Simulation summary

Within DFT-PBEsol, ZrO2 with the monoclinic P21/c structure and 18.8% cationic substitution by Sn (fully relaxed, single Zr26Sn6O64 SQS) (remark: not checked against measurements) is found to have a shortest pseudocubic lattice parameter of 5.135 Å, a second-longest pseudocubic lattice parameter of 5.172 Å and a longest pseudocubic lattice constant of 5.341 Å.
Within DFT (LDA), Ce-doped tetragonal Hf0.5Zr0.5O2 (P42/nmc) with 12.5% of the cation sites substituted (polar-phase (111) in-plane lattice, ε∥ = +2%, this phase in its lowest-energy epitaxial orientation, single quasirandom Hf14Zr14Ce4O64 supercell) (remark: not checked against measurements; the tetragonal cell is distorted, and is tetragonal only on average) is found to have a shortest pseudocubic lattice parameter of 5.094 Å, a second-longest pseudocubic lattice parameter of 5.110 Å and a longest pseudocubic lattice constant of 5.190 Å.
Within DFT (LDA), non-polar orthorhombic (Pbcn) HfO2 (clamped to the polar phase's (011) plane at +2% biaxial strain, in its own lowest orientation) (remark: not checked against measurements) is found to have a shortest pseudocubic lattice parameter of 4.801 Å, a second-longest pseudocubic lattice parameter of 5.286 Å and a longest pseudocubic lattice constant of 5.554 Å.
Within DFT (LDA), monoclinic (P21/c) HfO2 with Al on 6.25% of the cation sites and compensating vacancies on 1.56% of the O sites (clamped to the polar phase's (111) plane at +2% biaxial strain, in its own lowest orientation, one quasi-random Hf30Al2O63 cell) (remark: not checked against measurements) is found to have a shortest pseudocubic lattice parameter of 4.880 Å, a second-longest pseudocubic lattice parameter of 5.039 Å and a longest pseudocubic lattice constant of 5.223 Å.
Within DFT-PBEsol, antipolar orthorhombic ZrO2 (space group Pbca) with substitutional niobium at 12.5% of cation sites and charge-compensating vacancies at 3.12% of cation sites (fully relaxed, single Zr27Nb4O64 SQS) (remark: not checked against measurements) is found to have a shortest pseudocubic lattice parameter of 4.993 Å, a second-longest pseudocubic lattice parameter of 5.061 Å and a longest pseudocubic lattice constant of 5.229 Å.
Within DFT (LDA), monoclinic (P21/c) HfO2 with Gd on 6.25% of the cation sites, Sc on 6.25% of the cation sites and compensating vacancies on 3.12% of the O sites (stress-free, one quasi-random Hf28Gd2Sc2O62 cell) (remark: not checked against measurements) is found to have a shortest pseudocubic lattice parameter of 5.093 Å, a second-longest pseudocubic lattice parameter of 5.135 Å and a longest pseudocubic lattice constant of 5.239 Å.
Y-doped monoclinic Hf0.5Zr0.5O2 (P21/c) with Y on 6.25% of cation sites and charge-compensating vacancies on 1.56% of O sites (polar-phase (001) in-plane lattice, ε∥ = +2%, this phase in its lowest-energy epitaxial orientation, single quasirandom Hf15Zr15Y2O63 supercell) was studied in DFT (r2SCAN) (remark: not checked against measurements), where its shortest pseudocubic lattice parameter equals 5.168 Å, its second-longest pseudocubic lattice parameter equals 5.175 Å and its longest pseudocubic lattice constant equals 5.384 Å.
Within DFT (LDA), the non-polar Pbcn phase of HfO2 with 6.25% of the cations replaced by Sn (fully relaxed, single Hf30Sn2O64 SQS) (remark: not checked against measurements) is found to have a shortest pseudocubic lattice parameter of 4.878 Å, a second-longest pseudocubic lattice parameter of 5.148 Å and a longest pseudocubic lattice constant of 5.644 Å.
Within DFT (r2SCAN), antipolar orthorhombic (Pbca) Hf0.5Zr0.5O2 with Ce on 18.8% of the cation sites (stress-free, one quasi-random Hf13Zr13Ce6O64 cell) is found to have a shortest pseudocubic lattice parameter of 5.123 Å, a second-longest pseudocubic lattice parameter of 5.162 Å and a longest pseudocubic lattice constant of 5.301 Å.
Within DFT-PBEsol, ZrO2:Mg (Pca2₁, 3.12% cation-site substitution, 1.56% of O sites vacant for charge balance) (polar-phase (001) in-plane lattice, ε∥ = -3%, this phase in its lowest-energy epitaxial orientation, single quasirandom Zr31MgO63 supercell) (remark: not checked against measurements) is found to have a shortest pseudocubic lattice parameter of 4.897 Å, a second-longest pseudocubic lattice parameter of 5.090 Å and a longest pseudocubic lattice constant of 5.310 Å.
Within DFT-PBEsol, ZrO2 with the monoclinic P21/c structure and 25% cationic substitution by Ge (fully relaxed, single Zr24Ge8O64 SQS) (remark: not checked against measurements; the monoclinic phase is strongly distorted) is found to have a shortest pseudocubic lattice parameter of 5.026 Å, a second-longest pseudocubic lattice parameter of 5.036 Å and a longest pseudocubic lattice constant of 5.358 Å.
Within DFT (r2SCAN), Ga-doped monoclinic Hf0.75Zr0.25O2 (P21/c) with Ga on 6.25% of cation sites and charge-compensating vacancies on 1.56% of O sites (fully relaxed, single Hf23Zr7Ga2O63 SQS) (remark: not checked against measurements) is found to have a shortest pseudocubic lattice parameter of 5.125 Å, a second-longest pseudocubic lattice parameter of 5.157 Å and a longest pseudocubic lattice constant of 5.312 Å.
Within DFT (r2SCAN), m-phase ZrO2 with P21/c symmetry (epitaxially strained to the (101) plane of the polar phase at +3% biaxial strain, in its own lowest-energy orientation) (remark: not checked against measurements) is found to have a shortest pseudocubic lattice parameter of 5.040 Å, a second-longest pseudocubic lattice parameter of 5.175 Å and a longest pseudocubic lattice constant of 5.224 Å.
Fe-doped monoclinic HfO2 (P21/c) with Fe on 18.8% of cation sites and charge-compensating vacancies on 4.69% of O sites (fully relaxed, single Hf26Fe6O61 SQS) was studied in hybrid DFT (HSE06) (remark: not checked against measurements; an electronic state is unsure), where its shortest pseudocubic lattice parameter equals 5.120 Å, its second-longest pseudocubic lattice parameter equals 5.121 Å and its longest pseudocubic lattice constant equals 5.284 Å.
Within DFT (LDA), antipolar orthorhombic (Pbca) ZrO2 with Y on 6.25% of the cation sites and Nb on 6.25% of the cation sites (clamped to the polar phase's (001) plane at -2% biaxial strain, in its own lowest orientation, one quasi-random Zr28Y2Nb2O64 cell) (remark: not checked against measurements) is found to have a shortest pseudocubic lattice parameter of 4.923 Å, a second-longest pseudocubic lattice parameter of 5.112 Å and a longest pseudocubic lattice constant of 5.218 Å.
antipolar o-HfO2 (Pbca) with Si substituted at 6.25% of the cation sites (polar-phase (111) in-plane lattice, ε∥ = +2%, this phase in its lowest-energy epitaxial orientation, single quasirandom Hf30Si2O64 supercell) was studied in r2SCAN+rVV10 (remark: not checked against measurements), where its shortest pseudocubic lattice parameter equals 5.038 Å, its second-longest pseudocubic lattice parameter equals 5.075 Å and its longest pseudocubic lattice constant equals 5.236 Å.
antipolar o-HfO2 (Pbca) with Ge substituted at 25% of the cation sites (fully relaxed, single Hf24Ge8O64 SQS) was studied in r2SCAN+rVV10 (remark: not checked against measurements), where its shortest pseudocubic lattice parameter equals 4.991 Å, its second-longest pseudocubic lattice parameter equals 5.031 Å and its longest pseudocubic lattice constant equals 5.111 Å.
Within DFT (r2SCAN), monoclinic (P21/c) ZrO2 with Ge on 6.25% of the cation sites (clamped to the polar phase's (111) plane at 0% biaxial strain, in its own lowest orientation, one quasi-random Zr30Ge2O64 cell) (remark: not checked against measurements; the monoclinic phase is strongly distorted) is found to have a shortest pseudocubic lattice parameter of 5.089 Å, a second-longest pseudocubic lattice parameter of 5.185 Å and a longest pseudocubic lattice constant of 5.422 Å.
Within DFT (r2SCAN), monoclinic (P21/c) ZrO2 with Sc on 6.25% of the cation sites and compensating vacancies on 1.56% of the O sites (clamped to the polar phase's (001) plane at -1% biaxial strain, in its own lowest orientation, one quasi-random Zr30Sc2O63 cell) (remark: not checked against measurements) is found to have a shortest pseudocubic lattice parameter of 5.020 Å, a second-longest pseudocubic lattice parameter of 5.223 Å and a longest pseudocubic lattice constant of 5.354 Å.
HfO2 in the tetragonal P42/nmc structure with Ni replacing 3.12% of the cations, charge-balanced by vacancies on 1.56% of the O sites (fully relaxed, single Hf31NiO63 SQS) was studied in r2SCAN+rVV10 (remark: not checked against measurements; the tetragonal cell is distorted, and is tetragonal only on average; the atoms moved further after the cell was relaxed, which leaves some stress), where its shortest pseudocubic lattice parameter equals 5.051 Å, its second-longest pseudocubic lattice parameter equals 5.051 Å and its longest pseudocubic lattice constant equals 5.163 Å.
Within DFT (r2SCAN), antipolar orthorhombic (Pbca) ZrO2 with Y on 6.25% of the cation sites and compensating vacancies on 1.56% of the O sites (clamped to the polar phase's (111) plane at -3% biaxial strain, in its own lowest orientation, one quasi-random Zr30Y2O63 cell) (remark: not checked against measurements) is found to have a shortest pseudocubic lattice parameter of 5.011 Å, a second-longest pseudocubic lattice parameter of 5.075 Å and a longest pseudocubic lattice constant of 5.224 Å.
Within r2SCAN+rVV10, monoclinic (P21/c) HfO2 with Dy on 18.8% of the cation sites and compensating vacancies on 4.69% of the O sites (stress-free, one quasi-random Hf26Dy6O61 cell) (remark: not checked against measurements) is found to have a shortest pseudocubic lattice parameter of 5.174 Å, a second-longest pseudocubic lattice parameter of 5.202 Å and a longest pseudocubic lattice constant of 5.313 Å.
HfO2:Al,Ti (P21/c monoclinic), Al on 6.25% and Ti on 3.12% of cation sites, compensating vacancies on 1.56% of O sites (fully relaxed, single Hf29Al2TiO63 SQS) was studied in DFT-PBEsol (remark: not checked against measurements), where its shortest pseudocubic lattice parameter equals 5.085 Å, its second-longest pseudocubic lattice parameter equals 5.131 Å and its longest pseudocubic lattice constant equals 5.274 Å.
Within r2SCAN+rVV10, Hf0.5Zr0.5O2 (T phase, P42/nmc symmetry) (polar-phase (101) in-plane lattice, ε∥ = -1%, this phase in its lowest-energy epitaxial orientation, single quasirandom Hf16Zr16O64 supercell) (remark: not checked against measurements) is found to have a shortest pseudocubic lattice parameter of 4.989 Å, a second-longest pseudocubic lattice parameter of 5.080 Å and a longest pseudocubic lattice constant of 5.199 Å.
t-ZrO2 (space group P42/nmc) with 3.12% Si on cation sites and 3.12% uncompensated V_O per O site (fully relaxed, single Zr31SiO62 SQS) was studied in r2SCAN+rVV10 (remark: not checked against measurements), where its shortest pseudocubic lattice parameter equals 5.071 Å, its second-longest pseudocubic lattice parameter equals 5.072 Å and its longest pseudocubic lattice constant equals 5.168 Å.
antipolar orthorhombic (Pbca) HfO2 with Ce on 12.5% of the cation sites (stress-free, one quasi-random Hf28Ce4O64 cell) was studied in r2SCAN+rVV10, where its shortest pseudocubic lattice parameter equals 5.053 Å, its second-longest pseudocubic lattice parameter equals 5.103 Å and its longest pseudocubic lattice constant equals 5.260 Å.
tetragonal (P42/nmc) HfO2 co-doped with 12.5 at.% Y and 12.5 at.% Nb (cation basis) (fully relaxed, single Hf24Y4Nb4O64 SQS) was studied in DFT-PBEsol (remark: not checked against measurements), where its shortest pseudocubic lattice parameter equals 5.079 Å, its second-longest pseudocubic lattice parameter equals 5.096 Å and its longest pseudocubic lattice constant equals 5.162 Å.
Hf0.5Zr0.5O2 with the monoclinic P21/c structure and 6.25% cationic substitution by Ti (polar-phase (001) in-plane lattice, ε∥ = -1%, this phase in its lowest-energy epitaxial orientation, single quasirandom Hf15Zr15Ti2O64 supercell) was studied in DFT (LDA) (remark: not checked against measurements), where its shortest pseudocubic lattice parameter equals 4.926 Å, its second-longest pseudocubic lattice parameter equals 5.134 Å and its longest pseudocubic lattice constant equals 5.244 Å.
tetragonal (P42/nmc) ZrO2 with Mg on 3.12% of the cation sites and Nb on 6.25% of the cation sites (stress-free, one quasi-random Zr29Nb2MgO64 cell) was studied in DFT (LDA) (remark: not checked against measurements), where its shortest pseudocubic lattice parameter equals 5.025 Å, its second-longest pseudocubic lattice parameter equals 5.027 Å and its longest pseudocubic lattice constant equals 5.102 Å.
non-polar orthorhombic (Pbcn) HfO2 with Zr on 75% of the cation sites, with the dopants filling adjacent cation planes in turn, normal to the polar phase's c axis (supercell of Zr24Hf8O64, σij = 0 for all components) was studied in DFT (r2SCAN), where its shortest pseudocubic lattice parameter equals 4.968 Å, its second-longest pseudocubic lattice parameter equals 5.230 Å and its longest pseudocubic lattice constant equals 5.727 Å.
non-polar orthorhombic (Pbcn) HfO2 with Ce on 12.5% of the cation sites, with the dopants clustered on neighbouring sites (supercell of Hf28Ce4O64, σij = 0 for all components) was studied in r2SCAN+rVV10, where its shortest pseudocubic lattice parameter equals 4.999 Å, its second-longest pseudocubic lattice parameter equals 5.219 Å and its longest pseudocubic lattice constant equals 5.659 Å.
Within DFT-PBEsol, Pb-doped monoclinic HfO2 (P21/c) with Pb on 6.25% of cation sites and charge-compensating vacancies on 3.12% of O sites (fully relaxed, single Hf30Pb2O62 SQS) (remark: not checked against measurements) is found to have a shortest pseudocubic lattice parameter of 5.101 Å, a second-longest pseudocubic lattice parameter of 5.175 Å and a longest pseudocubic lattice constant of 5.305 Å.